First-principles data

DD-PBE0 on HSE06 geometries gives Au on Al's site in wurtzite AlN [P63mc] (charge +1, spin 3/2, about C3v symmetry, nucleus: N with 4 Al at 1.87 to 1.90 Å, 4.8 Å from the atom with the most spin, mean of 6 alike) an isotropic hyperfine parameter A_iso of ¹⁴N of 0.75 MHz, a dipolar hyperfine coupling T of ¹⁴N (A∥ = A_iso + 2T) of 0.54 MHz, an e²Qq/h (¹⁴N) of -0.04 MHz and a net unpaired spin inside the atomic Voronoi polyhedron of 0.026 electrons.
DD-PBE0 on HSE06 geometries predicts that the Mn_Ga-Sc_Ga complex in GaN (gallium mononitride) (charge +2, spin 1, about Cs symmetry, nucleus: N with 1 Mn at 1.80 Å and 3 Ga at 2.04 Å, 1.8 Å from the atom with the most spin, mean of 2 alike) has an isotropic hyperfine parameter A_iso of ¹⁴N of -2.49 MHz, a dipolar hyperfine coupling T of ¹⁴N (A∥ = A_iso + 2T) of -2.02 MHz, an e²Qq/h (¹⁴N) of 1.12 MHz and a net unpaired spin inside the atomic Voronoi polyhedron of -0.042 electrons.
r2SCAN on HSE06 geometries predicts that Li on Ga's site next to N on O's site in β-Ga2O3 [C2/m] (charge 0, spin 1/2, on the O site with 3 Ga at a mean 1.91 Å and the Ga site with 6 O at a mean 2.00 Å, about C1 symmetry, nucleus: N with 1 O at 1.36 Å and 2 Ga at 1.94 to 2.11 Å, part of the defect and with the most spin) (remark: in a test radical the isotropic part was over 25% off the all-electron value) has an isotropic hyperfine parameter A_iso of ¹⁴N of 59.5 MHz and a dipolar hyperfine coupling T of ¹⁴N (A∥ = A_iso + 2T) of 38.5 MHz.
DD-PBE0 on HSE06 geometries predicts that Mn_B in BN (boron nitride) [F-43m] (charge -1, spin 5/2, about Td symmetry, nucleus: N with 4 B at 1.56 to 1.59 Å, 3.0 Å from the atom with the most spin, mean of 12 alike) has an isotropic hyperfine parameter A_iso of ¹⁴N of 0.43 MHz, a dipolar hyperfine coupling T of ¹⁴N (A∥ = A_iso + 2T) of 0.22 MHz, an e²Qq/h (¹⁴N) of -0.20 MHz and a net unpaired spin inside the atomic Voronoi polyhedron of 0.007 electrons.